Calculated properties

formula & symmetry & method & bulk modulus B [GPa] \\
\hline
Cs$_{3}$Br$_{2}$I & P$\bar{3}$m1, trigonal & PBEsol & 12 \\
MgHf$_{2}$C & R$\bar{3}$m, rhombohedral & PET-OMAD-S (machine-learned potential) & 91 \\
Sc2AlIn & Fm-3m & BEEF-vdW & 69 \\
Ti$_{3}$MoRu$_{2}$ & Cmmm, orthorhombic & PBEsol & 216 \\
LaCuAuAg & R3m, rhombohedral & SevenNet-l3i5 (machine-learned potential) & 75 \\
ZrGa7 & Fm-3m & PET-MAD-S 1.6 (machine-learned potential) & 82 \\
Zr5Nb3Pd2 & Amm2 & PET-MAD-S 1.6 (machine-learned potential) & 103 \\
FrAsN$_{2}$ & Fd$\bar{3}$m, cubic & PET-MAD-S 1.6 (machine-learned potential) & 112 \\
CsAcF$_{4}$ & P4/mmm, tetragonal & PBEsol & 52 \\
LiCd$_{2}$GaS$_{4}$ & I$\bar{4}$2m, tetragonal & HSE03 & 51 \\
Sr$_{3}$Bi$_{2}$Se$_{4}$Te$_{2}$ & R$\bar{3}$m, rhombohedral & HSE06+D3(BJ) & 46 \\
Na2GeTeO6 & R-3 & PBEsol & 153 \\